Calculated properties

compound, space group, method, remark, density of states within about 0.4 eV of the Fermi level [states/eV per atom], spin polarisation near the Fermi level [%], largest spin moment on one atom [μB], energy of mixing from ScRhFeCd and ScRhCoCd in the F-43m structure [meV/atom]
orthorhombic Sc3Rh3Fe2CoCd3, "Imm2, orthorhombic", r²SCAN, doubtful: it relaxed to a cell whose proportions differ from the given one's by over 8%, 0.595, -37.42, 2.852, -1.969